First-principles data

When the Tl2HgSe2 (010) surface (Pbam) (5.7 Å film) is calculated with DFT-r2SCAN, the mean distance to the nearest neighbour is 2.639 Å, the distance between the film's outermost nuclei is 4.391 Å and the shortest distance between two atoms is 2.445 Å.
We ran DFT-r2SCAN on the Y5Cu4Ga (110) surface (P4/mmm) (9.7 Å film) and found that its mean distance to the nearest neighbour is 2.844 Å, its distance between the film's outermost nuclei is 7.521 Å and its shortest distance between two atoms is 2.789 Å.